First-principles data

Experiment gives BaO (Fm-3m) a zone-centre TO phonon of 132 cm⁻¹ (cubic). vdW-DF2 predicts that NaCl-type baria has a TO phonon at Γ of 114 cm⁻¹.
Measurements on HgTe (F-43m) find a zone-centre TO phonon of 119 cm⁻¹ (zincblende, 77 K). revPBE+D3 predicts that coloradoite (mercury(II) telluride) has a TO phonon at Γ of 112 cm⁻¹.
r²SCAN gives α-KHF2 (space group I4/mcm) (remark: the highest polar mode's) a TO phonon at Γ of 1464 cm⁻¹.
PBE+U predicts that NiWO4 (space group P2/c) (remark: the highest polar mode's) has a TO phonon at Γ of 826 cm⁻¹.
Experiment gives Sn (Fd-3m) a zone-centre TO phonon of 200 cm⁻¹ (diamond, k = 0) and a zone-centre LO phonon of 6 THz (α (diamond type)). r²SCAN predicts that α-Sn (space group Fd-3m) has a TO phonon at Γ of 188 cm⁻¹ and a LO phonon at Γ of 188 cm⁻¹.
When C (Fd-3m) is measured, the zone-centre TO phonon is 1333 cm⁻¹ (diamond, 298 K, isotopically enriched 12C, degenerate TO/LO) and the zone-centre LO phonon is 1331 cm⁻¹ (diamond, Raman). PBEsol gives C (space group Fd-3m) a TO phonon at Γ of 1306 cm⁻¹ and a LO phonon at Γ of 1306 cm⁻¹.
revPBE gives Ta3N5 (space group Cmcm) (remark: the highest polar mode's) a TO phonon at Γ of 811 cm⁻¹.
In the lab, ZnTe (F-43m) shows a zone-centre TO phonon of 181 cm⁻¹ (zinc-blende, 80 K, Raman scattering). rVV10 predicts that ZnTe (space group F-43m) has a TO phonon at Γ of 167 cm⁻¹.